1. In-Zn-O in the amorphous phase (In:Zn at. ratio 1:2), Zn atom (neighbours O at 1.94, 2.02 and 2.03 Å; H at 1.64 Å; nearest metal Zn at 2.62 Å; 1.64 Å from the defect) at an O vacancy with one H 3.9 Å away (charge -1; as H on metal; the missing O was bonded to 1 In and 3 Zn; the metals nearest to the vacant site are In at 1.7 Å, Zn at 1.8 Å, In at 2.4 Å, In at 2.5 Å and Zn at 3.2 Å): LAK on r2SCAN geometries (remark: such values missed their lab check; a learned potential made the glass; it may ionize in a larger cell; metals trap two of the electrons, and in HSE06 such forms are almost never as stable as charge +1; includes a lasting rearrangement of the glass) ⁶⁷Zn quadrupolar coupling constant C_Q -17.1 MHz, EFG asymmetry parameter η 0.88
2. amorphous In-Ga-Zn oxide (In:Ga:Zn = 1:3:6), Zn atom (neighbours O at 1.86, 1.89 and 1.93 Å; nearest metal Ga at 2.98 Å; 3.65 Å from the defect) at interstitial H (charge +1; as a hydroxyl; nearest metals Zn at 2.2 Å, Zn at 2.4 Å, Ga at 2.4 Å, In at 2.7 Å and Zn at 2.8 Å): r²SCAN (remark: such values missed their lab check; a learned potential made the glass) ⁶⁷Zn quadrupolar coupling constant C_Q 52.5 MHz, EFG asymmetry parameter η 0.27
3. Ga-Zn-O in the amorphous phase (Ga:Zn at. ratio 1:2), Zn atom (bonded to 3 O; to 4 O without the defect; 2.84 Å from the defect) at interstitial H (charge -1; as a hydroxyl; nearest metals Zn at 2.5 Å, Zn at 2.6 Å, Ga at 2.7 Å, Zn at 2.7 Å and Ga at 2.7 Å): HSE06 on r2SCAN geometries (remark: such values missed their lab check; a learned potential made the glass; metals trap two of the electrons, and in HSE06 such forms are almost never as stable as charge +1; includes a lasting rearrangement of the glass) ⁶⁷Zn quadrupolar coupling constant C_Q 49.2 MHz
4. Ga-Zn-O in the amorphous phase (Ga:Zn at. ratio 1:5), Zn atom (bonded to 5 O at 1.99 to 2.25 Å), defect-free, quenched sample 3: r²SCAN (remark: such values missed their lab check; a learned potential made the glass) ⁶⁷Zn quadrupolar coupling constant C_Q 25.0 MHz, EFG asymmetry parameter η 0.34
5. In-Zn-O in the amorphous phase (In:Zn at. ratio 1:5), Zn atom (bonded to 4 O at 1.91 to 2.05 Å) (the lower in coupling of 2 such), defect-free, quenched sample 4: HSE06 on r2SCAN geometries (remark: such values missed their lab check; a learned potential made the glass) ⁶⁷Zn quadrupolar coupling constant C_Q 20.4 MHz
6. amorphous 2:1:3 indium-gallium-zinc oxide, Zn atom (bonded to 4 O at 1.92 to 2.09 Å), defect-free, quenched sample 7: HSE06 on r2SCAN geometries (remark: such values missed their lab check; a learned potential made the glass) ⁶⁷Zn quadrupolar coupling constant C_Q 38.3 MHz